Simulation summary

Calculations on the reaction BuSH → SBu* + H* (by S-H scission, opening one of the surface's Si-O bonds; BuSH = butanethiol) on methylated amorphous SiO2 (a model of SiOCH), with 2.8 Si-CH3 and 1.4 OH per nm² (1.45 nm² cell, gas at 10 Pa) with transition-state theory on rev-vdW-DF2//r²SCAN+rVV10 (remark: this method missed its lab check on sticking probabilities; one patch of a glass that a learned potential made; the slab may have a lower form) yield an Arrhenius activation energy of the surface reaction starting from the adsorbed state at 250 °C of 1.37 eV, a common logarithm of the forward reaction rate coefficient (per second, from the adsorbed state) at 250 °C of -1.6, a log10 of the rate constant of the reverse reaction in s⁻¹ at 250 °C of 5.1 and a lg(r_f / s⁻¹) per site, reverse reaction excluded, T = 250 °C of -8.1. Calculations on the reaction Ti(NMe2)4 → C8H23N4Ti* + H* (by C-H scission; Ti(NMe2)4 = tetrakis(dimethylamido)titanium) at a full inhibitor layer of acetic acid (bound by AcOH → C2H3O2* + ½ H2; 7.6 per nm²), less one molecule per cell, on Ru (0001), bare (1.57 nm² surface unit cell, gas-phase pressure of 10 Pa) with transition-state theory on r²SCAN+rVV10 (remark: not checked against measurements; with estimated vibrations) yield an Arrhenius activation energy of the surface reaction starting from the adsorbed state at 250 °C of 1.00 eV, a log10 of the prefactor of the reaction from the adsorbed state in s⁻¹ at 250 °C of 8.1, a common logarithm of the forward reaction rate coefficient (per second, from the adsorbed state) at 250 °C of -1.5 and a log10 of the reactive sticking coefficient at 250 °C of -15.8. Calculations on the reaction Ru(EtCp)2 → C14H17Ru* + H* (by C-H scission; Ru(EtCp)2 = bis(ethylcyclopentadienyl)ruthenium) at a full inhibitor layer of acetic acid (bound by AcOH → C2H3O2* + ½ H2; 6.7 per nm²), less one molecule per cell, on Cu (111), bare (1.48 nm² surface unit cell, gas-phase pressure of 10 Pa) with transition-state theory on rev-vdW-DF2//r²SCAN+rVV10 (remark: not checked against measurements; an unconfirmed saddle; the inhibitors move aside, over an unknown barrier; with estimated vibrations) yield an Arrhenius activation energy of the surface reaction starting from the adsorbed state at 250 °C of 1.68 eV, a common logarithm of the forward reaction rate coefficient (per second, from the adsorbed state) at 250 °C of -2.3, a log10 of the rate constant of the reverse reaction in s⁻¹ at 250 °C of 9.8 and a log10 of the reactive sticking coefficient at 250 °C of -16.0. With transition-state theory on optB88-vdW//r²SCAN+rVV10, we obtain for the reaction N-H* + Ru(EtCp)2 → N-Ru(EtCp)* + EtCpH (Ru(EtCp)2 = bis(ethylcyclopentadienyl)ruthenium) at a full inhibitor layer of HCOOH (bound by HCOOH + NH2* → CHO2* + NH3; 4.3 per nm²) on amorphous Si₃N₄ with 4.3 NH₂ and 4.3 NH per 100 Å² of surface (1.16 nm² surface unit cell, gas-phase pressure of 10 Pa) (remark: not checked against measurements; its edge-sharing tetrahedra may be unusually reactive; one patch of a glass that a learned potential made; the slab has a lower form; with estimated vibrations) an Arrhenius activation energy of the surface reaction starting from the adsorbed state at 250 °C of 2.59 eV, a common logarithm of the forward reaction rate coefficient (per second, from the adsorbed state) at 250 °C of -12.1, a log10 of the rate constant of the reverse reaction in s⁻¹ at 250 °C of 4.6, an activation energy from the local Arrhenius slope for gaseous product desorption at 250 °C of 1.34 eV, a 250 °C desorption rate constant of the gaseous product, as log10(k/s⁻¹) of 5.5 and a log10 of the reactive sticking coefficient at 250 °C of -18.7. With transition-state theory on rev-vdW-DF2//r²SCAN+rVV10, we obtain for the reaction F* + BuSH → SBu* + HF (BuSH = butanethiol) on a-HfO₂ (F coverage: 6.7 nm⁻²) (1.19 nm² surface unit cell, gas-phase pressure of 10 Pa) (remark: this method missed its lab check on sticking probabilities; includes a rearrangement of the surface; one patch of a glass that a learned potential made; the slab has a lower form) an Arrhenius activation energy of the surface reaction starting from the adsorbed state at 250 °C of 1.51 eV and a common logarithm of the forward reaction rate coefficient (per second, from the adsorbed state) at 250 °C of -1.8. With transition-state theory on optB88-vdW//r²SCAN+rVV10, we obtain for the reaction [C5H7O2]* + Mo(C6H6)2 → [C5H7O2]Mo(C6H6)* + C6H6 at a full inhibitor layer of acetylacetone (enol) (bound by Hacac + OH* → C5H7O2* + H2O; 3.6 per nm²), less one molecule per cell, on amorphous Al2O3 with 7.2 OH per nm² (1.11 nm² cell, gas at 10 Pa) (remark: not checked against measurements; a lower path may exist; an unconfirmed saddle; one patch of a glass that a learned potential made; the slab has a lower form; with estimated vibrations) an Arrhenius activation energy of the surface reaction starting from the adsorbed state at 250 °C of 2.11 eV, a common logarithm of the forward reaction rate coefficient (per second, from the adsorbed state) at 250 °C of -6.9 and a log10 of the rate constant of the reverse reaction in s⁻¹ at 250 °C of 0.8. Calculations on the reaction MoCl5 → MoCl4* + Cl* at a full inhibitor layer of 1-hexyne (bound by BuCCH → C6H9* + ½ H2; 5.6 per nm²), less one molecule per cell, on clean TiN(100) surface (1.78 nm² surface unit cell, gas-phase pressure of 10 Pa) with transition-state theory on optB88-vdW//r²SCAN+rVV10 (remark: not checked against measurements; from a constrained structure, not a true saddle; the adsorbed precursor is ionized, so this holds only at about one per cell; the inhibitors move aside, over an unknown barrier; the top may be a constrained point on the way into the layer; with estimated vibrations) yield an Arrhenius activation energy of the surface reaction starting from the adsorbed state at 400 °C of 0.64 eV and a common logarithm of the forward reaction rate coefficient (per second, from the adsorbed state) at 400 °C of 7.4. Calculations on the reaction MoCl5 → MoCl4* + Cl* at a full inhibitor layer of butanal (bound by butanal → C4H7O* + ½ H2; 5.9 per nm²), less one molecule per cell, on Mo (110), bare (1.54 nm² surface unit cell, gas-phase pressure of 10 Pa) with transition-state theory on rev-vdW-DF2//r²SCAN+rVV10 (remark: not checked against measurements; each molecule is taken to wait as the bound ion; from a constrained structure, not a true saddle; the adsorbed precursor is ionized, so this holds only at about one per cell; the inhibitors move aside, over an unknown barrier; the top may be a constrained point on the way into the layer; with estimated vibrations) yield an Arrhenius activation energy of the surface reaction starting from the adsorbed state at 400 °C of 1.39 eV, a common logarithm of the forward reaction rate coefficient (per second, from the adsorbed state) at 400 °C of 2.0 and a lg(r_f / s⁻¹) per site, reverse reaction excluded, T = 400 °C of -1.4. Calculations on the reaction AlMe3 → C3H8Al* + H* (by C-H scission; AlMe3 = trimethylaluminium) at a full inhibitor layer of acetic acid (bound by AcOH → C2H3O2* + ½ H2; 7.4 per nm²), less one molecule per cell, on bare W(110) (1.48 nm² cell, gas at 10 Pa) with transition-state theory on rev-vdW-DF2//r²SCAN+rVV10 (remark: not checked against measurements; the inhibitors move aside, over an unknown barrier; with estimated vibrations) yield an Arrhenius activation energy of the surface reaction starting from the adsorbed state at 250 °C of 0.68 eV, a common logarithm of the forward reaction rate coefficient (per second, from the adsorbed state) at 250 °C of 6.6, a log10 of the rate constant of the reverse reaction in s⁻¹ at 250 °C of 7.1 and a log10 of the reactive sticking coefficient at 250 °C of -12.6.